Simulation summary

At the r2SCAN level, ordered AlP0.625Sb0.375 [Amm2] shows a lattice constant a of 4.056 Å, a lattice constant b of 8.123 Å and a lattice constant c of 22.88 Å. At the r2SCAN level, substitutional P on the N site (site 2 of 2) in Ti4AlN3 [P63/mmc] (P doping level: 16.7%) shows a lattice constant a of 3.035 Å, a lattice constant c of 24.03 Å, a mean distance from the doped site to its 6 nearest neighbours of 2.406 Å and a change in volume per atom of 6.491 %. According to r2SCAN+rVV10, a neutral Se monovacancy (next to 3 Ba, 2 Pb and 1 Sr) in Ba2SrPbSe4 [P2/m] (32-atom supercell, referenced to the pure elements) (remark: doubtful: it includes the strain energy of another functional's geometry) has a defect formation energy of 4.1 eV. At the r2SCAN-L level, neutral antisite Al on the Mo sublattice in TiMoAl6 [P4/mmm] (32-atom supercell) shows a density of states within about 0.4 eV of the Fermi level of 0.347 states/eV per atom. According to MACE-MPA-0 (machine-learned potential), Ni6TiSiGe3 [P-6m2] has a volume of 13 Å³/atom. At the PET-OMAD-S (machine-learned potential) level, neutral antisite Ca on the Al sublattice in CaPt2AlGe [P4/nmm] (30-atom supercell, referenced to the pure elements) shows a defect formation energy of 1.4 eV. At the LDA level, the (100) surface plane of Y2CuSe [Cmcm] (film thickness 11.6 Å) (remark: doubtful: it includes the strain energy of another functional's geometry) shows a surface energy of 1.4 J/m2. According to OFR2, a neutral Ag monovacancy in MgYAgCu [F-43m] (32-atom supercell, referenced to the pure elements) (remark: doubtful: it includes the strain energy of another functional's geometry) has a defect formation energy of 0.7 eV.